Simulation summary

Within hybrid DFT (HSE06), the (110) surface of Pd5Sn (Cmme) (6.8 Å film) (remark: doubtful: it includes the strain energy of another functional's geometry) is found to have a surface energy of 1.27 J/m2. Substitutional C on the O site (C_O) (site 3 of 4) in barium lanthanum copper oxide Ba₂LaCu₃O₇ (P4mm, no. 99) (1 in 28) was studied in SevenNet-l3i5 (machine-learned potential), where its substitution energy equals 5.51 eV.